Calculated properties

Calculations on Bi4O5Cl2 (P21/c) with DD-r2SCANH with spin-orbit coupling yield a lowest direct band-to-band transition energy minus band gap in DD-r2SCANH of 0.32 eV. Calculations on the indium aluminum oxide InAlO3 (R-3) with DD-r2SCANH with spin-orbit coupling yield a lowest direct band-to-band transition energy minus band gap in DD-r2SCANH of 0.20 eV. With DD-r2SCANH with spin-orbit coupling, we obtain for Ca2Ge7O16 (P-4b2) a lowest direct band-to-band transition energy minus band gap in DD-r2SCANH of 0.02 eV. With DD-r2SCANH with spin-orbit coupling, we obtain for Li3Zn2SbO6 (C2/m) a lowest direct band-to-band transition energy minus band gap in DD-r2SCANH of 0.17 eV. Calculations on bismuth oxide iodate (Pca21) with DD-r2SCANH with spin-orbit coupling yield a lowest direct band-to-band transition energy minus band gap in DD-r2SCANH of 0.25 eV. With DD-r2SCANH with spin-orbit coupling, we obtain for InTa7O19 (P-6c2) a lowest direct band-to-band transition energy minus band gap in DD-r2SCANH of 0.00 eV. With DD-r2SCANH with spin-orbit coupling, we obtain for bismuth tantalate (I41/amd) a lowest direct band-to-band transition energy minus band gap in DD-r2SCANH of 0.44 eV. With DD-r2SCANH with spin-orbit coupling, we obtain for bismuth magnesium titanate (R3) a lowest direct band-to-band transition energy minus band gap in DD-r2SCANH of 0.08 eV. Calculations on Na2PdS2 (Cmc21) with DD-r2SCANH with spin-orbit coupling yield a lowest direct band-to-band transition energy minus band gap in DD-r2SCANH of 0.54 eV. Calculations on the lead tin oxide PbSn3O8 (Immm) with DD-r2SCANH with spin-orbit coupling yield a lowest direct band-to-band transition energy minus band gap in DD-r2SCANH of 0.00 eV. With DD-r2SCANH with spin-orbit coupling, we obtain for PbAl2O4 (Ama2) a lowest direct band-to-band transition energy minus band gap in DD-r2SCANH of 0.00 eV. With DD-r2SCANH with spin-orbit coupling, we obtain for post-titanite CaGe2O5 a lowest direct band-to-band transition energy minus band gap in DD-r2SCANH of 0.00 eV.